Computed values

formula; symmetry; theory; remark; result
CaFe3O5 (calcium iron oxide); Cmcm, #63; r²SCAN+U; -; electron band mass 15.00 mₑ
Ta3NbV4O20 (tantalum niobium vanadium oxide); Pm, #6; r2SCAN; -; "hole eff. mass (b direction) 1.2 mₑ; hole mass 2° off the bc-plane normal 5.3 mₑ; hole effective mass mh* at 2° from [001] 25 mₑ"
YbPdCu4 intermetallic; F-43m, #216; r2SCAN; -; "R at λ = 450 nm 51 %; R at λ = 550 nm 58 %; R at λ = 633 nm 59 %; R at λ = 650 nm 61 %"
C18H14Br4N2O6; P-1, #2; r²SCAN+rVV10 shifted to the HSE06 gap; -; "photon energy at which the direct absorption coefficient reaches 1 μm⁻¹ 3.03 eV; theoretical onset–gap separation (E_onset − E_gap) 0.10 eV; photon energy at which the direct absorption coefficient reaches 10 μm⁻¹ 4.37 eV; linear absorption coefficient (direct transitions, 589 nm) 0.00 per μm; ideal solar cell efficiency for a 0.5 μm thick absorber with direct absorption only 1.8 %"
YPt6B2 (yttrium platinum boride); P6/mmm, #191; r2SCAN; -; "shear modulus G 52.8 GPa; modulus of elasticity in tension 145 GPa; Poisson's ratio 0.38; crystallographic density Dx 14.5 g/cm3; B 194 GPa; universal anisotropy index (5G_V/GR + KV/KR − 6) 3.7"
ScHfZr2N (scandium hafnium zirconium nitride); P4/mmm, #123; r2SCAN; -; "stiffness matrix element C11 193 GPa; stiffness matrix element C12 94.5 GPa; stiffness matrix element C13 93.4 GPa; stiffness matrix element C33 231 GPa; stiffness matrix element C44 83.8 GPa; stiffness matrix element C66 78.7 GPa"
Ba6NiPd2; C2/m; r²SCAN+rVV10; metallic, and in good metals electrons carry most of the heat; "Pugh's ratio B/G 2.18; longitudinal elastic wave velocity (vl) 2.17 km s⁻¹; shear-wave speed cs 1.16 km s⁻¹; Debye-averaged speed of sound 1.29 km s⁻¹; Debye characteristic temperature 109 K; κ_min 0.20 W/(m·K)"
Tl2Mn3Te6 (thallium manganese telluride); C2/m, #12; r²SCAN+rVV10; -; "modulus of the Mn atomic spin moment with SO coupling 4.02 Bohr magnetons; modulus of the Te atomic spin moment with SO coupling 0.15 Bohr magnetons; total ms (with SOC) 11.42 μB per formula unit"
Nd2WO6 (neodymium tungsten oxide); P212121, #19; r²SCAN shifted to the HSE06 gap; -; "RI at 589 nm (along a) 2.15; b-axis refractive index at 589 nm 2.11; index of refraction for c-polarized light (589 nm) 2.12"
C22H24O8; P-1, #2; r²SCAN+rVV10; -; "shortest H–O distance 1.01 angstrom; shortest C–H distance 1.08 angstrom; shortest C–O distance 1.23 angstrom; first-neighbor distance r(C–C) 1.39 angstrom"
EuBeH4 (europium beryllium hydride); Pnma, #62; r²SCAN shifted to the HSE06 gap; -; "RI at 589 nm (along a) 3.31; b-axis refractive index at 589 nm 3.15; index of refraction for c-polarized light (589 nm) 3.09"
VPO4; Cc, #9; r²SCAN+U; -; "effective mass mn* for electrons 12° away from the a axis 5.4 mₑ; electron mass 12° off the ab-plane normal 18 mₑ; electron effective mass along the b axis 30 mₑ"
Sr3Ag2Si4; C2/m; r2SCAN; -; Fermi-level density of states 0.41 per eV per atom
Cr3MnAs4; P2/m; r2SCAN; -; μ_Mn 3.78 Bohr magnetons
ScHfGa3; Cmcm; r2SCAN; -; "stiffness matrix element C44 67.5 GPa; stiffness matrix element C55 100 GPa; stiffness matrix element C66 76.9 GPa"
Na2MnOsO6 (sodium manganese osmium oxide); I4/m, #87; r²SCAN+U; -; magnetic moment 0.35 μB/atom